Relaxed structures from a DFT study of these cases:
- a (100) superlattice of rutile TiO2 and SnO2; 7 and 1 cation planes in turn, stress-free
- rutile SnO2; stress-free

They can include metastable forms, forms that only their symmetry keeps from distorting, and reference structures, such as a clean host or a free molecule. Many lattices were held, and may come from another functional. Learned potentials proposed many of the starting structures, and made any amorphous part.

A crystal, started in the rutile structure (SnTi7O16), relaxed in PBEsol with the lattice free:
{"group": "P2", "cell": {"a": 4.614, "b": 2.975, "c": 18.488, "beta": 90.02}, "sites": [["O", "2e", 0.1908, 0.4921, 0.0824], ["O", "2e", 0.1936, 0.4917, 0.5745], ["O", "2e", 0.1937, 0.4918, 0.3283], ["O", "2e", 0.1977, 0.4917, 0.8218], ["O", "2e", 0.29, 0.992, 0.9475], ["O", "2e", 0.3044, 0.992, 0.2055], ["O", "2e", 0.3058, 0.9917, 0.6979], ["O", "2e", 0.3065, 0.9917, 0.4513], ["Sn", "1c", 0.5, 0.4922, 0], ["Ti", "1d", 0.5, 0.5176, 0.5], ["Ti", "2e", 0, 0.0173, 0.6232], ["Ti", "2e", 0.0002, 0.0075, 0.8694], ["Ti", "2e", 0.4995, 0.5159, 0.2537]]}

A crystal, started in the rutile structure (SnTi7O16), relaxed in r2SCAN+rVV10 with the lattice free:
{"group": "P2/m", "cell": {"a": 4.603, "b": 2.981, "c": 18.439, "beta": 90.02}, "sites": [["O", "2m", 0.1916, 0, 0.082], ["O", "2m", 0.1934, 0, 0.5746], ["O", "2m", 0.1935, 0, 0.3282], ["O", "2m", 0.1977, 0, 0.8222], ["O", "2n", 0.2906, 0.5, 0.9478], ["O", "2n", 0.3044, 0.5, 0.2053], ["O", "2n", 0.3061, 0.5, 0.6981], ["O", "2n", 0.3067, 0.5, 0.4513], ["Sn", "1d", 0.5, 0, 0], ["Ti", "1g", 0.5, 0, 0.5], ["Ti", "2m", 0.4992, 0, 0.2535], ["Ti", "2n", 0, 0.5, 0.8698], ["Ti", "2n", 0.0001, 0.5, 0.6232]]}

A crystal, started in the rutile structure (SnTi7O16), relaxed in LDA with the lattice free:
{"group": "P2/m", "cell": {"a": 4.572, "b": 2.951, "c": 18.321, "beta": 90.01}, "sites": [["O", "2m", 0.1919, 0, 0.0825], ["O", "2m", 0.1933, 0, 0.5743], ["O", "2m", 0.1938, 0, 0.3284], ["O", "2m", 0.1977, 0, 0.8217], ["O", "2n", 0.2889, 0.5, 0.9474], ["O", "2n", 0.3045, 0.5, 0.2057], ["O", "2n", 0.3057, 0.5, 0.6977], ["O", "2n", 0.3068, 0.5, 0.4512], ["Sn", "1d", 0.5, 0, 0], ["Ti", "1g", 0.5, 0, 0.5], ["Ti", "2m", 0.4993, 0, 0.2539], ["Ti", "2n", 0, 0.5, 0.6231], ["Ti", "2n", 0.0002, 0.5, 0.1307]]}
